Computed values

compound  system  functional  remark  result
the aqueous reaction H2O + SiH(OH)(GeH3)2 → Si(OH)2(GeH3)2 + H2  undissociated molecules at 1 mol/L in pure water, no explicit solvent  ωB97M-V/C-PCM//B3LYP-D4  checked against only a few measurements  Gibbs energy of reaction at 25 °C -83.6 kJ/mol
α-cristobalite SiO2(101) with 4.9 Q³ silanols/nm²  N atom (in C9H16HfN2; bonded to 2 C and Hf) of the adsorbed product of the step O-Hf(C5H5)(NMe2)2* + H → O-Hf(C5H5)(NMe2)(NMeCH2)* + H2 (earlier: HfCp(NMe2)3 binds at O-H and loses NMe2 as HNMe2), coverage 0.61 × 10¹⁴ cm⁻²  PBEsol ΔSCF on r2SCAN+rVV10 geometries  its lab check passed, but had no case like this; the product may have lower forms  core-level N 1s binding energy (from the vacuum level of the adsorbate-free surface, calibrated to one measured line) 404.24 eV
diamond-cubic Ge  substitutional calcium  DD-RSH-CAM  an unsure finite-size correction; spin-orbit coupling matters here, and is left out; may be too deep; a charge may not be stable; not converged with the cell's size; a less sure level; this method missed its lab check  transition level above valence band (0/-1) 0.07 eV; transition level below conduction band (0/-1) 0.64 eV
gas-phase ion-pair formation e⁻ + NHSiMe3 → SiMe3⁺ + NH⁻ + e⁻  parent molecule: trimethylsilylaminyl radical  B2GP-PLYP-D3(BJ)//ωB97X-D3(BJ)  not checked against measurements  thermochemical threshold energy at 0 K 9.78 eV
the gas-phase dissociation TaCl2(OH)⁺ → TaCl2⁺ + OH  -  ωB97M-V//ωB97X-D3(BJ)  not checked against measurements  dissociation energy at 0 K 6.02 eV
amorphous In-Zn-O with In:Zn = 1:2  O atom (bonded to 2 In and 2 Zn at 1.98 to 2.36 Å), quenched structure 1, no defects  r2SCAN with semicore states  such values missed their lab check; a learned potential made the glass  quadrupole coupling C_Q of ¹⁷O 2.16 MHz
low-density amorphous InGaZnO4 (5.53 g/cm³)  O atom (neighbours Ga at 1.84 Å (which has 3 O), Zn at 1.95 Å (4 O), In at 2.16 Å (6 O); 3.06 Å from the defect) at an O vacancy (charge 0; the missing O was bonded to 1 In, 2 Ga and 1 Zn; nearest metals Ga at 1.7 Å, Zn at 1.8 Å, In at 2.4 Å, Ga at 2.5 Å and Ga at 3.4 Å)  r2SCAN with a full core hole  such values missed their lab check; a learned potential made the glass  shift of the onset of the O K-edge absorption (relative to the same atom without the defect) -0.42 eV; shift of the centroid of the O K-edge absorption (relative to the same atom without the defect) 0.31 eV
gas-phase reaction Ir(EtCp)(cod) → Ir(cyclo[C(CH2)CHCHCHCH])(cod) + CH3  cod: 1,5-cyclooctadiene  a collision-limit estimate on ωB97M-V//PBE0-D3(BJ) with Lindemann falloff  not checked against measurements  log10 of an upper bound on the rate constant in s⁻¹ (300 °C, in 100 Pa of N2) -12.0
beta-N4Si3  iron substituting for silicon  DFT-r2SCAN  -  unpaired electrons (charge 0) 4; unpaired electrons (charge -1) 5; unpaired electrons (charge -2) 4; local moment on the Fe atom (charge 0, in its PAW sphere) 3.21 μB; local moment on the Fe atom (charge -1, in its PAW sphere) 3.88 μB; local moment on the Fe atom (charge -2, in its PAW sphere) 3.41 μB
baddeleyite-type HfO2  nitrogen substituting for oxygen neighboring fluorine substituting for oxygen, charge +1, spin 1/2, on the O site with 3 Hf at a mean 2.08 Å and the O site with 3 Hf at a mean 2.08 Å, about C1 symmetry, nucleus: Hf with 5 O at 2.06 to 2.19 Å, 1 N at 2.10 Å and 1 F at 2.17 Å, 2.1 Å from the atom with the most spin  DFT-HSE06  this charge is never the stable one; the isotropic part lacks core polarization  isotropic ¹⁷⁷Hf hyperfine coupling a -23.7 MHz; axial ¹⁷⁷Hf hyperfine coupling b (A∥ = a + 2b) 2.69 MHz
decomposition of surface-bound MoO2Cl2 to surface-bound MoO2Cl and Cl on Mo(110) with 5.3 coadsorbed H atoms per nm²  supercell area of 1.12 nm²  rev-vdW-DF2  this method missed its lab check on clean surfaces' barriers; it may split as it lands  activation barrier from the adsorbed reactant 0.44 eV
amorphous indium gallium zinc oxide with an atomic ratio of In:Ga:Zn = 4:2:3  O atom (bonded to 2 In and 1 Zn at 1.93 to 2.13 Å), quenched structure 4, no defects  HSE06 on r2SCAN geometries  such values missed their lab check; a learned potential made the glass  quadrupole coupling C_Q of ¹⁷O 4.69 MHz
a shorted capacitor of tetragonal (P4mm) PbTiO3 (001) between Pt(001) electrodes  25 cation planes thick, ending in PbO, fcc Pt strained to fit the film, abrupt single-domain model, planes counted from the interface that the polarization points away from  r2SCAN+rVV10  not checked against measurements  out-of-plane polar cation-anion offset in cation plane 7 0.46 Å; out-of-plane polar cation-anion offset in cation plane 8 0.33 Å; out-of-plane polar cation-anion offset in cation plane 9 0.46 Å; out-of-plane polar cation-anion offset in cation plane 10 0.33 Å; out-of-plane polar cation-anion offset in cation plane 11 0.46 Å; out-of-plane polar cation-anion offset in cation plane 12 0.33 Å
amorphous indium gallium oxide (1:1 In:Ga) with one O replaced by Cl  -  DFT-r2SCAN  a learned potential made the glass; not checked against measurements; the sites that gave a value needn't be typical  standard deviation over sites of the reaction energy of filling the O vacancy (from ½Cl2, charge 0 when empty and +1 when filled, Fermi level at the conduction band minimum) 0.52 eV
nickel impurity at the Σ5 (210)[001] symmetric tilt boundary in fcc copper  substitutional solute on the Cu site, 7.0 atoms nm⁻²  LAK + Landauer transport  the same calculation in r2SCAN missed its lab check on pure metals' clean boundaries; the solute hardly binds there; the solute's site lies off the boundary plane  specific resistance added to the clean boundary's 0.114 fΩ m²; specific resistance 0.260 fΩ m²; mean electron reflection probability 23.1 %; Landauer conductance per area 0.8880 ×10¹⁵ S/m²
the gas-phase ion-pair formation e⁻ + ReCl → Re⁺ + Cl⁻ + e⁻  -  r2SCAN-D4//ωB97X-D3(BJ)  not checked against measurements; includes a large, rough spin-orbit shift; a ground state's spin is unsure  thermochemical threshold energy at 0 K 7.43 eV